Computed values

| formula | system | functional | remark | result |
|---|---|---|---|---|
| melt-quenched amorphous InGaZnO4 (quench rate 270 K/ps) | In atom (bonded to 6 O; 2.68 Å from the defect) at interstitial H (charge +1; as a hydroxyl; nearest metals In at 2.6 Å, In at 2.7 Å, In at 2.8 Å, Ga at 2.8 Å and Zn at 2.9 Å) | r²SCAN | such values missed their lab check, which had only other elements; a learned potential made the glass; includes a lasting rearrangement of the glass | quadrupole coupling C_Q of ¹¹⁵In 201 MHz; field-gradient asymmetry η 0.57 |
| In-Ga-O in the amorphous phase (In:Ga at. ratio 1:1) | In atom (bonded to 4 O; 3.87 Å from the defect) at an O vacancy holding one H (charge +1; as H on metal; the missing O was bonded to 2 In and 1 Ga; nearest metals In at 1.8 Å, In at 2.0 Å, Ga at 2.8 Å, In at 3.6 Å and Ga at 3.7 Å) | r²SCAN | such values missed their lab check, which had only other elements; a learned potential made the glass; includes a lasting rearrangement of the glass; the sign means little, as η is near 1 | quadrupole coupling C_Q of ¹¹⁵In -285 MHz; field-gradient asymmetry η 0.95 |
| amorphous mixed oxide of indium, gallium and zinc in the atomic proportions 4:1:1 | In atom (with a share of the trapped electrons; neighbours O at 2.14, 2.15, 2.20 and 2.22 Å; nearest metal In at 3.02 Å; 1.61 Å from the defect) at an O vacancy (charge 0; the missing O was bonded to 4 In; nearest metals In at 1.6 Å, In at 2.0 Å, In at 2.2 Å, In at 2.6 Å and Ga at 3.7 Å) | LAK on r2SCAN geometries | such values missed their lab check, which had only other elements; a learned potential made the glass; it may ionize in a larger cell | quadrupole coupling C_Q of ¹¹⁵In 164 MHz; field-gradient asymmetry η 0.87 |
| amorphous mixed oxide of indium, gallium and zinc in the atomic proportions 1:1:2 | In atom (bonded to 5 O; 3.43 Å from the defect) at interstitial H (charge -1; as a hydroxyl; nearest metals Zn at 2.5 Å, Zn at 2.6 Å, Ga at 2.9 Å, In at 3.4 Å and Ga at 3.5 Å) | LAK on r2SCAN geometries | such values missed their lab check, which had only other elements; a learned potential made the glass; metals trap two of the electrons, and in HSE06 such forms are almost never as stable as charge +1 | quadrupole coupling C_Q of ¹¹⁵In -149 MHz |
| amorphous In-Zn oxide (In:Zn = 1:1) | In atom (bonded to 5 O at 2.02 to 2.18 Å), defect-free, quenched sample 1 | r²SCAN | such values missed their lab check, which had only other elements; a learned potential made the glass | quadrupole coupling C_Q of ¹¹⁵In 147 MHz; field-gradient asymmetry η 0.43 |
| amorphous mixed oxide of indium, gallium and zinc in the atomic proportions 10:1:1 | In atom (bonded to 5 O; 3.42 Å from the defect) at interstitial H (charge -1; as a hydroxyl; nearest metals Zn at 2.5 Å, In at 2.6 Å, In at 2.7 Å, In at 3.4 Å and In at 3.6 Å) | HSE06 on r2SCAN geometries | such values missed their lab check, which had only other elements; a learned potential made the glass; it may ionize in a larger cell; metals trap two of the electrons, and in HSE06 such forms are almost never as stable as charge +1; includes a lasting rearrangement of the glass; the sign means little, as η is near 1 | quadrupole coupling C_Q of ¹¹⁵In 274 MHz |
| amorphous mixed oxide of indium, gallium and zinc in the atomic proportions 1:4:1 | In atom (bonded to 6 O; 3.88 Å from the defect) at interstitial H (charge -1; as H on metal; nearest metals Ga at 1.6 Å, Ga at 2.2 Å, Ga at 3.2 Å, Ga at 3.3 Å and In at 3.4 Å) | LAK on r2SCAN geometries | such values missed their lab check, which had only other elements; a learned potential made the glass; usually not the lowest form at this charge; includes a lasting rearrangement of the glass | quadrupole coupling C_Q of ¹¹⁵In -270 MHz |
| amorphous In2O3 | In atom (bonded to 6 O at 2.09 to 2.35 Å) (the higher in coupling of 2 such), defect-free, quenched sample 1 | HSE06 on r2SCAN geometries | such values missed their lab check, which had only other elements; a learned potential made the glass | quadrupole coupling C_Q of ¹¹⁵In 253 MHz |
| In-Zn-O in the amorphous phase (In:Zn at. ratio 5:1) | In atom (bonded to 6 O; 3.87 Å from the defect) at an O vacancy holding one H (charge +1; as H on metal; the missing O was bonded to 4 In; nearest metals In at 2.2 Å, In at 2.3 Å, In at 2.5 Å, In at 2.7 Å and Zn at 2.9 Å) | LAK on r2SCAN geometries | such values missed their lab check, which had only other elements; a learned potential made the glass; the sign means little, as η is near 1 | quadrupole coupling C_Q of ¹¹⁵In -214 MHz |
| amorphous mixed oxide of indium, gallium and zinc in the atomic proportions 4:2:3 | In atom (bonded to 6 O; 3.61 Å from the defect) at interstitial H (charge +1; as a hydroxyl; nearest metals Ga at 2.3 Å, Zn at 2.4 Å, Ga at 2.8 Å, In at 3.1 Å and Zn at 3.2 Å) | LAK on r2SCAN geometries | such values missed their lab check, which had only other elements; a learned potential made the glass | quadrupole coupling C_Q of ¹¹⁵In 122 MHz |
| amorphous mixed oxide of indium, gallium and zinc in the atomic proportions 3:1:2 | In atom (bonded to 6 O at 2.08 to 2.36 Å), non-defective cell, melt-quench realization 5 | r²SCAN | such values missed their lab check, which had only other elements; a learned potential made the glass | quadrupole coupling C_Q of ¹¹⁵In -163 MHz; field-gradient asymmetry η 0.47 |
| amorphous In-Ga-Zn oxide (In:Ga:Zn = 2:2:1) | In atom (neighbours O at 2.13, 2.21, 2.23, 2.26 and 2.31 Å; H at 1.82 Å; nearest metal In at 3.06 Å; 1.82 Å from the defect) at interstitial H (charge -1; as H on metal; nearest metals In at 1.8 Å, In at 2.1 Å, Ga at 3.3 Å, Zn at 3.4 Å and In at 3.6 Å) | LAK on r2SCAN geometries | such values missed their lab check, which had only other elements; a learned potential made the glass; usually not the lowest form at this charge | quadrupole coupling C_Q of ¹¹⁵In -207 MHz; field-gradient asymmetry η 0.46 |
| amorphous mixed oxide of indium, gallium and zinc in the atomic proportions 2:1:2 | In atom (bonded to 5 O; 2.87 Å from the defect) at interstitial H (charge +1; as a hydroxyl; nearest metals In at 2.6 Å, Zn at 2.7 Å, In at 2.7 Å, In at 2.7 Å and In at 2.8 Å) | HSE06 on r2SCAN geometries | such values missed their lab check, which had only other elements; a learned potential made the glass | quadrupole coupling C_Q of ¹¹⁵In 292 MHz |
| amorphous mixed oxide of indium, gallium and zinc in the atomic proportions 3:1:1 | In atom (bonded to 5 O; to 6 O without the defect; 1.69 Å from the defect) at an O vacancy (charge 0; the missing O was bonded to 2 In and 1 Zn; nearest metals In at 1.7 Å, Zn at 1.8 Å, In at 1.9 Å, In at 3.3 Å and Zn at 3.3 Å) | HSE06 on r2SCAN geometries | such values missed their lab check, which had only other elements; a learned potential made the glass; it may ionize in a larger cell; includes a lasting rearrangement of the glass | quadrupole coupling C_Q of ¹¹⁵In 254 MHz |
| In-Ga-O in the amorphous phase (In:Ga at. ratio 3:1) | In atom (bonded to 6 O at 2.08 to 2.53 Å), non-defective cell, melt-quench realization 1 | LAK on r2SCAN geometries | such values missed their lab check, which had only other elements; a learned potential made the glass | quadrupole coupling C_Q of ¹¹⁵In 269 MHz |
| amorphous In-Ga-Zn oxide (In:Ga:Zn = 5:1:6) | In atom (bonded to 5 O; 2.82 Å from the defect) at interstitial H (charge -1; as H on metal; nearest metals Zn at 1.7 Å, In at 2.0 Å, In at 2.8 Å, In at 3.0 Å and Zn at 3.1 Å) | LAK on r2SCAN geometries | such values missed their lab check, which had only other elements; a learned potential made the glass; usually not the lowest form at this charge | quadrupole coupling C_Q of ¹¹⁵In -148 MHz |
| amorphous mixed oxide of indium, gallium and zinc in the atomic proportions 3:2:1 | In atom (bonded to 6 O; 3.07 Å from the defect) at an O vacancy holding two H (charge +2; as one H on metal and a hydroxyl; the missing O was bonded to 2 In, 1 Ga and 1 Zn; nearest metals Ga at 1.9 Å, Zn at 2.4 Å, In at 2.7 Å, In at 3.0 Å and In at 3.7 Å) | r²SCAN | such values missed their lab check, which had only other elements; a learned potential made the glass; the sign means little, as η is near 1 | quadrupole coupling C_Q of ¹¹⁵In 295 MHz; field-gradient asymmetry η 0.95 |
| amorphous mixed oxide of indium, gallium and zinc in the atomic proportions 2:1:1 | In atom (bonded to 5 O; 3.44 Å from the defect) at interstitial H (charge -1; as H on metal; nearest metals In at 1.7 Å, Zn at 2.3 Å, Ga at 3.0 Å, In at 3.4 Å and In at 3.4 Å) | HSE06 on r2SCAN geometries | such values missed their lab check, which had only other elements; a learned potential made the glass; usually not the lowest form at this charge | quadrupole coupling C_Q of ¹¹⁵In 192 MHz |
| amorphous mixed oxide of indium, gallium and zinc in the atomic proportions 1:3:2 | In atom (bonded to 6 O; 2.78 Å from the defect) at interstitial H (charge -1; as a hydroxyl; nearest metals Zn at 2.4 Å, In at 2.7 Å, In at 2.8 Å, Ga at 2.8 Å and Ga at 3.0 Å) | HSE06 on r2SCAN geometries | such values missed their lab check, which had only other elements; a learned potential made the glass; it may ionize in a larger cell; metals trap two of the electrons, and in HSE06 such forms are almost never as stable as charge +1 | quadrupole coupling C_Q of ¹¹⁵In -141 MHz |
| amorphous mixed oxide of indium, gallium and zinc in the atomic proportions 1:3:6 | In atom (with a share of the trapped electrons; neighbours O at 2.09, 2.29, 2.37 and 2.52 Å; nearest metal Zn at 2.97 Å; 1.81 Å from the defect) at an O vacancy (charge 0; the missing O was bonded to 2 In, 1 Ga and 1 Zn; nearest metals Zn at 1.8 Å, In at 1.8 Å, Ga at 2.3 Å, In at 2.6 Å and Zn at 3.3 Å) | LAK on r2SCAN geometries | such values missed their lab check, which had only other elements; a learned potential made the glass; it may ionize in a larger cell | quadrupole coupling C_Q of ¹¹⁵In -344 MHz; field-gradient asymmetry η 0.38 |
| amorphous In-Ga-Zn oxide (In:Ga:Zn = 5:1:3) | In atom (bonded to 5 O; to 6 O without the defect; 2.49 Å from the defect) at an O vacancy holding one H (charge +1; as H on metal; the missing O was bonded to 2 In, 1 Ga and 1 Zn; nearest metals Ga at 2.0 Å, In at 2.3 Å, In at 2.5 Å, Zn at 2.5 Å and In at 3.4 Å) | r²SCAN | such values missed their lab check, which had only other elements; a learned potential made the glass | quadrupole coupling C_Q of ¹¹⁵In 145 MHz; field-gradient asymmetry η 0.81 |
| amorphous mixed oxide of indium, gallium and zinc in the atomic proportions 1:2:1 | In atom (bonded to 5 O at 2.10 to 2.20 Å), non-defective cell, melt-quench realization 1 | r²SCAN | such values missed their lab check, which had only other elements; a learned potential made the glass | quadrupole coupling C_Q of ¹¹⁵In 234 MHz; field-gradient asymmetry η 0.67 |
| amorphous In-Zn oxide (In:Zn = 1:2) | In atom (bonded to 6 O; 3.31 Å from the defect) at an O vacancy (charge +2; the missing O was bonded to 4 In; nearest metals In at 2.4 Å, In at 2.4 Å, In at 2.5 Å, In at 2.7 Å and Zn at 3.0 Å) | r²SCAN | such values missed their lab check, which had only other elements; a learned potential made the glass; the structure isn't a minimum in HSE06 | quadrupole coupling C_Q of ¹¹⁵In 159 MHz; field-gradient asymmetry η 0.71 |